Calculated properties

Calculations on rhombohedral CdGaSbSe(11-20) (space group R3m, rhombohedral) (15.1 Å slab) with PBEsol yield an electron affinity χ of 4.14 eV.
With LDA, we obtain for tetragonal ordered Mg0.5Cd0.5Zn2Rh4Ge (space group I4/mmm, tetragonal) a density of electronic states g(E) within roughly 0.4 eV on either side of the Fermi level of 0.360 states/eV per atom.